Task: estimate the RPBE on PBEsol geometries result for Ar on Ta's site at the ⟨100⟩ edge dislocation in Ta (space group Im-3m) (Burgers vector ⟨100⟩, line along ⟨011⟩, glide plane (011), one defect per 9.3 Å of line) (remark: the same calculation in r2SCAN missed its lab check).
Answer: binding energy to the dislocation (positive if they attract) 2.27 eV

Q: What does r²SCAN give for Cr on Ge's site at the Lomer edge dislocation in cubic Ge (space group Fd-3m) (Burgers vector 1/2⟨110⟩, line along ⟨110⟩, glide plane (001), core structure: 5/7 ring, one defect per 16.1 Å of line) (remark: this method missed its lab check in Si; the clean dislocation would itself be charged; the crystal between the cell's cores is strongly sheared)?
A: The binding energy to the dislocation (positive if they attract, Fermi level 12% of the way up the gap, charge -2 at the core and 0 in the bulk) is 0.73 eV.

Task: estimate the dielectric-dependent r²SCAN hybrid on r²SCAN geometries result for Nb on Si's site at the 30° Shockley partial in cubic Si (space group Fd-3m) (Burgers vector 1/6⟨112⟩, line along ⟨110⟩, glide plane (111), core structure: glide set, with its core atoms paired along the line, one defect per 15.4 Å of line) (remark: the same calculation in r2SCAN missed its lab check).
Answer: binding energy to the dislocation (positive if they attract, charge 0) 1.23 eV

Q: What does HSE06 on r²SCAN geometries give for interstitial H at the C core of the 30° Shockley partial in cubic SiC (space group F-43m) (Burgers vector 1/6⟨112⟩, line along ⟨110⟩, glide plane (111), core structure: glide set, with its core atoms paired along the line, one defect per 12.3 Å of line) (remark: the same calculation in r2SCAN missed its lab check in Si; the core shifts or is rebuilt, so it depends on the defects' spacing)?
A: The binding energy to the dislocation (positive if they attract, Fermi level at mid-gap, charge 0 at the core and +1 in the bulk) is 1.96 eV and the binding energy to the dislocation (positive if they attract, charge -1) is 2.67 eV.

Q: What does r²SCAN give for Mn on Ga's site at the Ga core of the Lomer edge dislocation in GaAs (space group F-43m) (Burgers vector 1/2⟨110⟩, line along ⟨110⟩, glide plane (001), core structure: 5/7 ring, one defect per 16.0 Å of line) (remark: this method missed its lab check in Si; may be much too strong, as the cell's other dislocations add to the shear; includes the potential of a charged line, which depends on the cell; the crystal between the cell's cores is strongly sheared)?
A: The binding energy to the dislocation (positive if they attract, Fermi level 0.24 eV above the valence band) is 0.40 eV and the binding energy to the dislocation (positive if they attract, Fermi level 0.37 eV above the valence band) is 0.27 eV.

Task: estimate the r²SCAN result for Bi on P's site at the P core of the 30° Shockley partial in InP (space group F-43m) (Burgers vector 1/6⟨112⟩, line along ⟨110⟩, glide plane (111), core structure: glide set, with its core atoms paired along the line, one defect per 16.7 Å of line) (remark: this method missed its lab check in Si).
Answer: binding energy to the dislocation (positive if they attract, charge 0) 0.35 eV

Q: What does dielectric-dependent r²SCAN hybrid on r²SCAN geometries give for the Ga vacancy at the Ga core of the 30° Shockley partial in GaP (space group F-43m) (Burgers vector 1/6⟨112⟩, line along ⟨110⟩, glide plane (111), core structure: glide set, with its core atoms paired along the line, one defect per 15.4 Å of line) (remark: the same calculation in r2SCAN missed its lab check in Si; includes the potential of a charged line, which depends on the cell)?
A: The binding energy to the dislocation (positive if they attract, Fermi level at mid-gap, charge -1 at the core and -2 in the bulk) is 1.91 eV.